First-principles data

| formula | case | functional | remark | (-1/+1) level's depth below the conduction band minimum [eV] |
|---|---|---|---|---|
| N on O's site in amorphous InGaZnO4 (cooled at 270 K/ps) | at an O site originally bonded to Ga at 1.87 Å, Ga at 1.92 Å, In at 2.18 Å, Zn at 2.22 Å | DFT (r2SCAN) | a learned potential made the glass; not checked against measurements, and a related check on crystals missed; the RPA puts such levels lower in energy; one site in one model; may include the glass's own relaxation; includes a lasting rearrangement of the glass | 0.56 |